DFT results

Crystal	Symmetry	Functional	Lowest Γ-point phonon frequency excluding acoustic modes (imaginary reported as negative) [cm-1]
Ba2AgAuO4	C2/m	PBEsol	42.29